DFT results

Hf4S4Te3Se, 2D sheet by DFT (r2SCAN) (remark: doubtful: it includes the strain energy of another functional's geometry) -> enthalpy of mixing from the two-dimensional end members HfSTe and HfSSe of the same structure type 2.302 meV/atom